DFT results

| Crystal | Symmetry | Case | Method | Remark | Result |
|---|---|---|---|---|---|
| a-InGaZnO (In:Ga:Zn = 4:1:1) | - | Zn atom (neighbours O at 2.00, 2.01, 2.07, 2.11 and 2.16 Å; nearest metal In at 2.81 Å), non-defective cell, melt-quench realization 3 | HSE06 ΔSCF on r²SCAN geometries | not checked against measurements; a learned potential made the glass | zinc 2p core-level binding energy minus its mean value in the film without defects 0.05 eV |
| InGaZnO4 (amorphous, quench rate = 3 K/ps) | - | Zn atom (neighbours O at 1.93, 1.99, 2.02 and 2.03 Å; nearest metal Zn at 3.03 Å; 2.16 Å from the defect) at an O vacancy (charge +2; the missing O was bonded to 2 Ga and 2 Zn; nearest metals Ga at 2.1 Å, Zn at 2.2 Å, Zn at 2.3 Å, Ga at 2.3 Å and In at 3.4 Å) | LAK ΔSCF on r²SCAN geometries | not checked against measurements; a learned potential made the glass; without the cell's charged background, about 0.2 eV higher per unit of positive charge | zinc 2p core-level binding energy minus its mean value in the film without defects 0.26 eV |
| a-InGaZnO (In:Ga:Zn = 3:1:1) | - | nearest metal to an H on metal at an O vacancy holding two H (charge 0) | LAK ΔSCF on r²SCAN geometries | not checked against measurements; a learned potential made the glass | mean shift in Zn 2p core-electron binding energy (ΔCEBE) across 4 sites where the atom is zinc, measured from that element's average in the defect-free film 0.13 eV; lower end of the range of Zn 2p binding-energy shifts ΔE_b at 4 Zn sites (zero at the Zn mean of the film without defects) -0.26 eV; ΔBE(Zn 2p) relative to the Zn mean in the defect-free film (max of 4 Zn sites) 0.53 eV; 1σ width of the Zn 2p core-level shift (CLS) distribution for the 4 sites where that species is Zn 0.34 eV |
| wurtzite ZnO | P63mc | Cu on Zn's site next to interstitial Zn, charge +1, atom: Zn with 4 O at 1.90 to 2.24 Å, 1 Cu at 2.27 Å and 2 Zn at 2.65 Å, part of the defect | HSE06 ΔSCF on r²SCAN geometries | such values missed their lab check, which had only other elements | binding-energy shift of the Zn 2p photoemission peak from its position in the defect-free material 1.22 eV |
| a-InGaZnO (In:Ga:Zn = 1:1:2) | - | Zn atom (with a share of the trapped electrons; neighbours O at 1.97, 2.01 and 2.11 Å; nearest metal Ga at 2.57 Å; 3.63 Å from the defect) at interstitial H (charge -1; as a hydroxyl; nearest metals Zn at 2.4 Å, Zn at 2.5 Å, In at 2.7 Å, Zn at 2.8 Å and Zn at 3.3 Å) | r²SCAN ΔSCF | not checked against measurements; a learned potential made the glass; metals trap two of the electrons, and in HSE06 such forms are almost never as stable as charge +1; includes a lasting rearrangement of the glass; without the cell's charged background, about 0.2 eV higher per unit of positive charge | zinc 2p core-level binding energy minus its mean value in the film without defects 0.09 eV |
| a-InGaZnO (In:Ga:Zn = 3:1:2) | - | Zn atom (neighbours O at 1.97, 1.99 and 1.99 Å; H at 1.63 Å; nearest metal Zn at 2.84 Å; 1.63 Å from the defect) at interstitial H (charge -1; as H on metal; nearest metals Zn at 1.6 Å, Zn at 1.7 Å, Ga at 3.1 Å, In at 3.3 Å and In at 3.3 Å) | HSE06 ΔSCF on r²SCAN geometries | not checked against measurements; a learned potential made the glass; usually not the lowest form at this charge; without the cell's charged background, about 0.2 eV higher per unit of positive charge | zinc 2p core-level binding energy minus its mean value in the film without defects -0.14 eV |
| amorphous In-Zn-O with In:Zn = 1:1 | - | Zn atom (neighbours O at 1.96, 1.97 and 2.01 Å; H at 1.75 Å; nearest metal Zn at 2.74 Å; 1.75 Å from the defect) at an O vacancy holding one H (charge +1; as H on metal; the missing O was bonded to 1 In and 3 Zn; nearest metals Zn at 1.9 Å, Zn at 2.0 Å, Zn at 2.2 Å, In at 2.4 Å and Zn at 3.0 Å) | r²SCAN ΔSCF | not checked against measurements; a learned potential made the glass; without the cell's charged background, about 0.2 eV higher per unit of positive charge | zinc 2p core-level binding energy minus its mean value in the film without defects 0.46 eV |
| amorphous In-Zn oxide (In:Zn = 1:3) | - | Zn atom (neighbours O at 1.83, 1.84 and 2.00 Å; nearest metal Zn at 2.94 Å; 2.37 Å from the defect) at an O vacancy (charge +2; the missing O was bonded to 4 Zn; nearest metals Zn at 2.4 Å, Zn at 2.5 Å, Zn at 2.6 Å, Zn at 2.6 Å and Zn at 3.3 Å) | LAK ΔSCF on r²SCAN geometries | not checked against measurements; a learned potential made the glass; includes a lasting rearrangement of the glass; without the cell's charged background, about 0.2 eV higher per unit of positive charge | zinc 2p core-level binding energy minus its mean value in the film without defects 0.48 eV |